Computed values

hydroxylated monoclinic HfO2(-111) surface (2.3 terminal OH/nm², 2.3 bridging OH/nm²), Hf atom (in C3H9HfO3; bonded to 3 O, and to 2 O of the surface) of the adsorbed product of the step O-H* + Hf(OMe)4 → O-Hf(OMe)3* + MeOH, adsorbed at an areal density of 0.76/nm²
functional: r2SCAN ΔSCF on r2SCAN+rVV10 geometries
remark: not checked against measurements; the product may have lower forms; less sure for a transition metal in a compound
core-level Hf 4f7/2 binding-energy shift (relative to Hf bonded to 4 O in gaseous Hf(OMe)4): -0.21 eV
initial-state part of the Hf 4f7/2 shift (relative to Hf bonded to 4 O in gaseous Hf(OMe)4): 0.99 eV
final-state (screening) part of the Hf 4f7/2 shift (relative to Hf bonded to 4 O in gaseous Hf(OMe)4): -1.20 eV